First-principles data

compound; case; theory; remark; result
the gas-phase reaction La(OtBu)3 + H2O → La(OH)(OtBu)2 + tBuOH; -; r2SCAN-D4//PBE0-D3(BJ); "not checked against measurements; the saddle lies below the separated products; the reactants first form a complex; the barrier from the reactants' complex may be much higher"; single-step enthalpy barrier at 298 K from separated reactants -66.0 kJ mol⁻¹
gas-phase reaction Mo(O)HBr2 → MoOBr + HBr; -; PBE0-D3(BJ); "not checked against measurements; the saddle lies below the separated products; the products need a change of spin"; "one-step activation enthalpy at 298 K 223.6 kJ mol⁻¹; entropy change from reactants to transition state at 298 K and 1 bar, one step 12 J/(mol K)"
the gas-phase reaction MoCl5 + HOSiH2OSiH2OH → Mo(OSiH2OSiH2OH)Cl4 + HCl; "second reactant: a molecular model of a pair of neighbouring silanols; surface modeled: silica"; PBE0-D3(BJ)//ωB97X-D3(BJ); "not checked against measurements; a proton relay through the neighboring OH wasn't searched, and can be far lower"; enthalpic barrier at 298 K from infinitely separated reactants along the doublet reaction path -12.2 kJ mol⁻¹
gas-phase reaction SiMe(NMe2)3 + H2O → Si(NMe2)3(OH) + CH4; -; r2SCAN-D4//PBE0-D3(BJ); "not checked against measurements; the barrier from the reactants' complex may be much higher"; single-step enthalpy barrier at 298 K from separated reactants 179.0 kJ mol⁻¹
addition reaction OsO4 + HCHO → OsO2(HCOO)(OH) in the gas phase; -; ωB97M-V//ωB97X-D3(BJ); not checked against measurements; enthalpic barrier at 298 K from infinitely separated reactants along the singlet reaction path 105.2 kJ mol⁻¹
gas-phase reaction MoCpEt(CO)3 + H2 → MoCpH(CO)3 + C2H6; -; ωB97M(2)//PBE0-D3(BJ); "not checked against measurements; oxidative addition wasn't searched"; single-step enthalpy barrier at 298 K from separated reactants 201.2 kJ mol⁻¹
addition reaction MoO2F2 + HI → MoO(OH)F2I in the gas phase; -; r2SCAN-D4//ωB97X-D3(BJ); not checked against measurements; enthalpic barrier at 298 K from infinitely separated reactants along the singlet reaction path 35.4 kJ mol⁻¹
the gas-phase reaction MoOBr3 + SiH4 → Mo(O)HBr2 + SiH3Br; -; ωB97M(2)//PBE0-D3(BJ); not checked against measurements; single-step enthalpy barrier at 298 K from separated reactants 57.5 kJ mol⁻¹
the gas-phase reaction ZnMe(NEtMe) → ZnMe(NHMe) + C2H4; -; r2SCAN-D4//PBE0-D3(BJ); not checked against measurements; one-step activation enthalpy at 298 K 253.0 kJ mol⁻¹
gas-phase silylation Nb((CH3)3CN)(N(CH3)2)3 + SiH4 → Nb((CH3)3CN)(N(CH3)2)2(SiH3) + HN(CH3)2; -; PBE0-D3(BJ)//ωB97X-D3(BJ); not checked against measurements; enthalpic barrier at 298 K from infinitely separated reactants along the singlet reaction path 94.2 kJ mol⁻¹
the gas-phase oxidative addition Rh(CH2CHCH2)(CO) + CH3CH2I → Rh(CH2CHCH2)(C2H5)I(CO); -; PBE0-D3(BJ)//ωB97X-D3(BJ); "the same calculation in ωB97M-V missed its lab check on activation energies; backside and radical paths weren't searched"; enthalpic barrier at 298 K from infinitely separated reactants along the singlet reaction path -40.9 kJ mol⁻¹
gas-phase reaction SiH2Br2 + HF → SiH2FBr + HBr; -; CCSD(T)//PBE0-D3(BJ); "not checked against measurements; the barrier from the reactants' complex may be much higher"; single-step enthalpy barrier at 298 K from separated reactants 107.0 kJ mol⁻¹
gas-phase reaction WMe6 + H2O → WMe5(OH) + CH4; -; ωB97M-V//PBE0-D3(BJ); "not checked against measurements; the barrier from the reactants' complex may be much higher"; "single-step enthalpy barrier at 298 K from separated reactants 38.7 kJ mol⁻¹; Gibbs free energy of activation at 298 K and 1 bar (one step, relative to separated reactants) 89 kJ mol⁻¹; Gibbs free energy of activation at 500 K and 1 bar (one step, relative to separated reactants) 123 kJ mol⁻¹; Gibbs free energy of activation at 700 K and 1 bar (one step, relative to separated reactants) 156 kJ mol⁻¹"
Zn(C2H5)2 + CH3OH → Zn(C2H5)(CH3O) + C2H6 (gas-phase protonolysis); -; PBE0-D3(BJ)//ωB97X-D3(BJ); the same calculation in ωB97M-V missed its lab check on activation energies; enthalpic barrier at 298 K from infinitely separated reactants along the singlet reaction path 53.1 kJ mol⁻¹
gas-phase reaction Al(MeCp)I2 → AlHI2 + cyclo[C(CH2)CHCHCHCH]; -; CCSD(T)//PBE0-D3(BJ); "the same calculation in ωB97M-V missed its lab check on main-group barriers; a bond opens before this saddle, over an unknown barrier"; ΔH‡(298 K), single step 205.5 kJ mol⁻¹
gas-phase reaction ZnBr2 + H2S → ZnBr(SH) + HBr; -; ωB97M(2)//PBE0-D3(BJ); "not checked against measurements; the saddle lies below the separated products; the barrier from the reactants' complex may be much higher"; single-step enthalpy barrier at 298 K from separated reactants 48.3 kJ mol⁻¹